compound  space group  functional  result
CoIn2GeO6  R3  r2SCAN+U  density of states effective mass for electrons 0.25 m_e; Nc at 300 K 3.1e+18 cm^-3; energy offset of the next same-spin conduction band 1.73 eV; hole eff. mass 3.9 m_e; hole DOS effective mass 4.2 m_e; valence band effective density of states Nv at 300 K 2.1e+20 cm^-3
PdCr(NH3)4O4  I4_1/amd  r2SCAN+rVV10  density of states effective mass for electrons 11 m_e; Nc at 300 K 8.9e+20 cm^-3; energy separation between the two lowest conduction bands 0.00 eV; hole eff. mass 50 m_e; hole DOS effective mass 30 m_e; valence band effective density of states Nv at 300 K 4.1e+21 cm^-3
C8H9NO3  P-1  r2SCAN+rVV10  density of states effective mass for electrons 5.4 m_e; Nc at 300 K 3.1e+20 cm^-3; energy separation between the two lowest conduction bands 0.14 eV; hole eff. mass 6.6 m_e; hole DOS effective mass 8.9 m_e; valence band effective density of states Nv at 300 K 6.6e+20 cm^-3
CsSr2UO5  Immm  r2SCAN+U  density of states effective mass for electrons 2.6 m_e; Nc at 300 K 1.1e+20 cm^-3; energy offset of the next same-spin conduction band 0.13 eV; hole DOS effective mass 32 m_e; valence band effective density of states Nv at 300 K 4.5e+21 cm^-3; energy separation to the next valence band of the same spin 1.29 eV
Ca2PuZrN4  P2/m  r2SCAN  density of states effective mass for electrons 0.62 m_e; Nc at 300 K 1.2e+19 cm^-3; energy offset of the next same-spin conduction band 0.00 eV; hole eff. mass 1.1 m_e; hole DOS effective mass 1.2 m_e; valence band effective density of states Nv at 300 K 3.4e+19 cm^-3
NbS4  C2/c  r2SCAN+rVV10  density of states effective mass for electrons 1.5 m_e; Nc at 300 K 4.5e+19 cm^-3; energy separation between the two lowest conduction bands 0.11 eV; hole eff. mass 0.93 m_e; hole DOS effective mass 3.7 m_e; valence band effective density of states Nv at 300 K 1.8e+20 cm^-3
BrCl  Cmcm  r2SCAN+rVV10  density of states effective mass for electrons 3.5 m_e; Nc at 300 K 1.7e+20 cm^-3; energy separation between the two lowest conduction bands 0.00 eV; hole eff. mass 1.7 m_e; hole DOS effective mass 3.0 m_e; valence band effective density of states Nv at 300 K 1.3e+20 cm^-3
perovskite Mn2FeSbO6  -  r2SCAN+U  density of states effective mass for electrons 2.8 m_e; Nc at 300 K 1.1e+20 cm^-3; energy offset of the next same-spin conduction band 0.06 eV; hole eff. mass 11 m_e; hole DOS effective mass 7.4 m_e; valence band effective density of states Nv at 300 K 5e+20 cm^-3
TlBi2MnO6  P1  r2SCAN+U  density of states effective mass for electrons 2.6 m_e; Nc at 300 K 1.1e+20 cm^-3; energy offset of the next same-spin conduction band 1.06 eV; hole eff. mass 6.2 m_e; hole DOS effective mass 7.9 m_e; valence band effective density of states Nv at 300 K 5.6e+20 cm^-3
Li5US5  C2/m  r2SCAN  density of states effective mass for electrons 7.3 m_e; Nc at 300 K 4.9e+20 cm^-3; energy offset of the next same-spin conduction band 0.00 eV; hole DOS effective mass 29 m_e; valence band effective density of states Nv at 300 K 4e+21 cm^-3; energy separation to the next valence band of the same spin 0.40 eV
K2AgAcF8  P-1  r2SCAN  density of states effective mass for electrons 21 m_e; Nc at 300 K 2.3e+21 cm^-3; energy separation between the two lowest conduction bands 4.86 eV; hole eff. mass 35 m_e; hole DOS effective mass 22 m_e; valence band effective density of states Nv at 300 K 2.7e+21 cm^-3
Cs2MnICl6  I4/mmm  r2SCAN+U+rVV10  density of states effective mass for electrons 1.5 m_e; Nc at 300 K 4.4e+19 cm^-3; energy offset of the next same-spin conduction band 0.90 eV; hole eff. mass 1.2 m_e; hole DOS effective mass 4.9 m_e; valence band effective density of states Nv at 300 K 2.7e+20 cm^-3